Computed values

1. Fe₁₁VY (Imm2), (010) face: DFT (r2SCAN) specific surface energy 2.3 J m-2
2. CsAgO (I4/mmm), (101) surface: DFT (r2SCAN) specific surface energy 0.3 J m-2
3. Ce₂Sb (I4/mmm), (001) face: DFT (r2SCAN) specific surface energy 0.8 J m-2
4. V2C (P-3m1), (01-12) surface: DFT (r2SCAN) specific surface energy 2.9 J m-2
5. Zr₆CN₃ (R3), (112̄3) face: r²SCAN+rVV10 specific surface energy 2.2 J m-2
6. Na6CaBr8 (Fm-3m), (311) surface: DFT (r2SCAN) specific surface energy 0.3 J m-2
7. FeSi-type RuGe, (221) face: DFT-PBEsol (remark: may be polar) specific surface energy 2.0 J m-2
8. AlNiTa (Amm2), (211) face: DFT (r2SCAN) specific surface energy 2.6 J m-2
9. NiMgGe₂O₆ (C2/c), (110) face: DFT (r2SCAN) specific surface energy 1.0 J m-2
10. Nb₆Si₅ (Ibam), (011) face: DFT (r2SCAN) specific surface energy 2.1 J m-2
11. AuCa₂N (Cmcm), (001) face: DFT (r2SCAN) specific surface energy 0.7 J m-2
12. CuMg2InSe4 (Cm), (001) surface, another cut: DFT (r2SCAN) specific surface energy 0.6 J m-2
13. Sc6Zr2O (C2/m), (11-2) surface: DFT (r2SCAN) specific surface energy 1.3 J m-2
14. Zn₃Pd₅Sr₄ (P6̄m2), (112̄8) face: DFT (r2SCAN) specific surface energy 0.8 J m-2
15. TaTiGaO₆ (P4₂nm), (100) face: DFT (r2SCAN) specific surface energy 1.1 J m-2
16. FeMn₃ (Pmmm), (011) face: DFT (r2SCAN) specific surface energy 2.2 J m-2
17. Zn₄CaSe₅ (P3m1), (112̄0) face: DFT (r2SCAN) specific surface energy 0.3 J m-2
18. GdTiO3 (Pnma), (101) surface: r²SCAN+rVV10 specific surface energy 1.7 J m-2
19. Cd3BeS4 (Pmn21), (230) surface: r²SCAN+rVV10 specific surface energy 0.6 J m-2
20. Cu₂AgSbSe₄ (I4̄), (211) face: DFT (r2SCAN) specific surface energy 0.3 J m-2
21. Al₄Co₂Mn (I4/mmm), (001) face: DFT (r2SCAN) specific surface energy 1.5 J m-2
22. Na₂AlSnP₃O₁₂ (Cc), (100) face: DFT (r2SCAN) (remark: may be polar) specific surface energy 0.8 J m-2
23. Y4ZrSi3 (P-31m), (10-10) surface: DFT (r2SCAN) specific surface energy 1.4 J m-2
24. wurtz-kesterite SnZnLi₂S₄, (102̄) face: DFT (r2SCAN) specific surface energy 0.5 J m-2